Calculated properties

DFT (PBEsol) gives HgTe (F-43m) (at 6 GPa) a bulk elastic modulus of 71 GPa. Measurements on HgTe (zincblende, F-43m) at ambient pressure find a bulk modulus of 42.3 GPa.